the gas-phase ligand exchange Rh(C2H4)2(acac) + SiH2Cl2 → Rh(C2H4)2Cl + SiH2ClOC(CH3)(CHC(CH3)(O)), acac: acetylacetonate by ωB97X-D3(BJ) => activation entropy at 298 K and 1 bar (from separated reactants, singlet path) -183.5 J/(mol K), zero-point contribution to the activation enthalpy (from separated reactants, singlet path) 4.5 kJ/mol
gas-phase reaction Zr(NiPr2)(OMe)3 → ZrH(OMe)3 + iPrN=CMe2 by PBE0-D3(BJ) (remark: not checked against measurements; the saddle lies below the separated products) => activation entropy at 298 K and 1 bar (one step) -26 J/(mol K)
gas-phase abstraction MoCp2Cl2 + CH3 → MoCp2Cl + CH3Cl by ωB97X-D3(BJ) => activation entropy at 298 K and 1 bar (from separated reactants, doublet path) -136.1 J/(mol K), zero-point contribution to the activation enthalpy (from separated reactants, doublet path) 8.8 kJ/mol
gas-phase oxidative addition WCp2 + HF → WHCp2F by ωB97X-D3(BJ) => activation entropy at 298 K and 1 bar (from separated reactants, triplet path) -131.6 J/(mol K), zero-point contribution to the activation enthalpy (from separated reactants, triplet path) 2.0 kJ/mol
gas-phase protolysis Rh(EtCp)(CO)2 + HCOOH → Rh(HCOO)(CO)2 + EtCpH, EtCpH: 1-ethylcyclopentadiene by ωB97X-D3(BJ) => activation entropy at 298 K and 1 bar (from separated reactants, singlet path) -177.3 J/(mol K), zero-point contribution to the activation enthalpy (from separated reactants, singlet path) -11.5 kJ/mol
gas-phase protolysis MoH2Cp2 + (CH3)3CNH2 → MoH((CH3)3CNH)Cp2 + H2 by ωB97X-D3(BJ) => activation entropy at 298 K and 1 bar (from separated reactants, singlet path) -179.6 J/(mol K), zero-point contribution to the activation enthalpy (from separated reactants, singlet path) -2.7 kJ/mol
oxidative addition MoBr4(g) + CH3CH2I(g) → Mo(C2H5)Br4I(g) by ωB97X-D3(BJ) (ωB97X-V for some structures) (remark: spin-contaminated) => activation entropy at 298 K and 1 bar (from separated reactants, singlet path) -184.3 J/(mol K), zero-point contribution to the activation enthalpy (from separated reactants, singlet path) -2.4 kJ/mol
gas-phase formation of Si(NHNH2)(OCH3)3 and CH3OH from Si(OCH3)4 and N2H4 by protonolysis by ωB97X-D3(BJ) => activation entropy at 298 K and 1 bar (from separated reactants, singlet path) -188.0 J/(mol K), zero-point contribution to the activation enthalpy (from separated reactants, singlet path) -1.7 kJ/mol